First-principles data

* ordered YTe<sub>0.5</sub>S<sub>0.5</sub> (P6<sub>3</sub>/mmc), (11-20) facet, 6.0 Å thick layer: DFT-HSE06 calculated E<sub>gap</sub> 0.00 eV
* NaTi2TaO6 (R-3): SevenNet-0 (machine-learned potential) polycrystalline shear modulus in the Voigt-Reuss-Hill approximation 44.44 GPa, Young's modulus (Voigt–Reuss–Hill average) 114.5 GPa, elastic stiffness c11 163.8 GPa, elastic stiffness c12 60.90 GPa, elastic stiffness c13 49.31 GPa, elastic stiffness c33 163.4 GPa
* HfInTi<sub>2</sub> (P4/mmm): PET-OMat-S (machine-learned potential) average volume per atom 19.3 A^3/atom
* V<sub>3</sub>W (Fm-3m), (110) facet, 4.3 Å thick layer: DFT-PBEsol work function Φ 4.75 eV